DFT results

Within MACE-MPA-0 (machine-learned potential), La3CuGe3 (space group Imm2, #44) (-3% biaxial strain in the (001) plane) is found to have an elastic strain energy of 17.43 meV per atom and a mean in-plane stress σ∥ (positive = tensile) of -3.840 GPa.
Within DFT (PBEsol), CdHg3STe3 (space group Amm2) (+1.6% biaxial strain in the (001) plane) is found to have an elastic strain energy of 1.823 meV per atom and a mean in-plane stress σ∥ (positive = tensile) of 0.551 GPa.